Computed values

Mg2Ag2Al [Immm]; DFT (r2SCAN); imaginary part of the interband dielectric function at 3 eV 10; imaginary part of the interband dielectric function at 5 eV 2.3
VMn [Pm-3m]; DFT (r2SCAN); imaginary part of the interband dielectric function at 3 eV 24; imaginary part of the interband dielectric function at 5 eV 9.4